Calculated properties

Q: What does MS2 give for the hafnium osmium phosphide HfOsP (P31m, No. 157)?
A: The density of states N(E) averaged over approximately EF ± 0.4 eV is 0.450 states/eV per atom.

Q: What does HSE06 hybrid DFT give for neutral Ta on the Ga site (site 1 of 2) in TaRh5Ga4 intermetallic (P4/mmm, No. 123) (40-atom supercell)?
A: The density of states N(E) averaged over approximately EF ± 0.4 eV is 0.259 states/eV per atom.

Q: What does DFT (PBEsol) give for a Li-for-Cu substitution in La2Pd3CuAl4 intermetallic (P-4m2, No. 115) (1 in every 4 substituted)?
A: The density of states N(E) averaged over approximately EF ± 0.4 eV is 0.709 states/eV per atom.

Q: What does DFT-LDA give for NbFe8Al3 intermetallic (P3m1, No. 156)?
A: The density of states N(E) averaged over approximately EF ± 0.4 eV is 1.074 states/eV per atom, the spin polarisation of the electronic states near the Fermi level is 0.16 % and the maximum local spin moment is 1.598 μ_B.

Q: What does TM give for BaIr2In9 intermetallic (P6/mmm, No. 191)?
A: The density of states N(E) averaged over approximately EF ± 0.4 eV is 0.247 states/eV per atom.

Task: estimate the WC result for CLa6N2O3 (C2/m, No. 12).
Answer: density of states N(E) averaged over approximately EF ± 0.4 eV 0.258 states/eV per atom

Q: What does r²SCAN+SOC give for Ba3Sr3La2In8 intermetallic (I4/mmm, No. 139)?
A: The density of states N(E) averaged over approximately EF ± 0.4 eV is 0.601 states/eV per atom.

Q: What does AM05 give for Ca substituting for Mg in MgIn7 (Fm-3m) (1 in 4) (remark: doubtful)?
A: The density of states N(E) averaged over approximately EF ± 0.4 eV is 0.522 states/eV per atom.

Task: estimate the r²SCAN+D3(BJ)-ATM result for a neutral Sc monovacancy (11-fold site) in scandium gallium silicide Sc5Ga2Si (Fmmm, No. 69) (32-atom supercell).
Answer: density of states N(E) averaged over approximately EF ± 0.4 eV 0.845 states/eV per atom

Task: estimate the r2SCAN meta-GGA result for a neutral Ge monovacancy in yttrium manganese germanide YMnGe (Pnma, No. 62) (24-atom supercell).
Answer: density of states N(E) averaged over approximately EF ± 0.4 eV 0.673 states/eV per atom, total spin moment ms of the cell 0.098 μ_B and maximum local spin moment 4.057 μ_B

Q: What does DFT (PBEsol) give for a N-for-C substitution in hafnium thallium carbide Hf2TlC (P6_3/mmc, No. 194) (1 in every 8 substituted)?
A: The density of states N(E) averaged over approximately EF ± 0.4 eV is 0.266 states/eV per atom.

Q: What does DFT (PBEsol) give for Au8AgIn2 intermetallic (Immm, No. 71)?
A: The density of states N(E) averaged over approximately EF ± 0.4 eV is 0.320 states/eV per atom.

Task: estimate the HSE06 hybrid DFT result for NOTi4 (I4_1md, No. 109).
Answer: density of states N(E) averaged over approximately EF ± 0.4 eV 0.392 states/eV per atom

Q: What does vdW-DF3-opt2 give for a neutral Ag monovacancy in palladium silver boride Pd6Ag2B (Fm-3m, No. 225) (36-atom supercell) (remark: doubtful)?
A: The density of states N(E) averaged over approximately EF ± 0.4 eV is 0.643 states/eV per atom.

Task: estimate the DFT (PBEsol) result for ZrTiTa2Si8 (Pmm2).
Answer: density of states N(E) averaged over approximately EF ± 0.4 eV 0.405 states/eV per atom

Task: estimate the DFT (PBEsol) result for a Zn-for-Pt substitution in L12 MnPt3 (1 in every 24 substituted).
Answer: density of states N(E) averaged over approximately EF ± 0.4 eV 0.794 states/eV per atom, spin polarisation of the electronic states near the Fermi level 40.79 % and maximum local spin moment 3.772 μ_B